First-principles data

[r2SCAN] MnSi (manganese monosilicide) in Pnma, No. 62, (011)-oriented surface: specific surface energy = 1.59 J m-2